formula	symmetry	method	remark	elastic constant C44 [GPa]	Poisson's ratio (Hill average)	longitudinal speed of sound in a polycrystal [km/s]	transverse speed of sound in a polycrystal [km/s]	elastic Debye temperature [K]
AuPt2Zn	I-4m2	MACE-MPA-0 (machine-learned potential)	-	53.27	0.400	3.516	1.434	192.6
CaIrN	P42/mmc	PET-OMAD-S (machine-learned potential)	doubtful: it relaxed to a cell whose proportions differ from the given one's by over 8%	52.84	0.278	5.004	2.776	372.4